trigonal SnGe10Si (P3m1, #156), neutral germanium vacancy (site 9 of 10), 48-site supercell, all Δμ = 0 relative to the elemental phases | BEEF-vdW (remark: doubtful: it includes the strain energy of another functional's geometry) | energy of formation 1.40 eV